First-principles data

Q: What does PBE give for Si substituting for P in Y2PCl3 in P4/mmm (1 in 4)?
A: The ΔE_sub is 1.80 eV.

Task: estimate the SevenNet-l3i5 (machine-learned potential) result for O(N) (next to 2 Ti and 4 Zr) in monoclinic ordered Zr0.5Ti0.5N in P2/m, no. 10 (sublattice concentration 1/16).
Answer: ΔE_sub -1.42 eV

Q: What does PBE+D3(BJ) give for P(Te) (site 4 of 6) in monoclinic BiSb3Te6 in Cm, no. 8 (sublattice concentration 1/18)?
A: The ΔE_sub is 0.89 eV.

Task: estimate the SevenNet-l3i5 (machine-learned potential) result for N(O) (site 3 of 4) in orthorhombic ordered Mg0.875Zn0.125O in Cmmm, no. 65 (sublattice concentration 1/16).
Answer: ΔE_sub 5.31 eV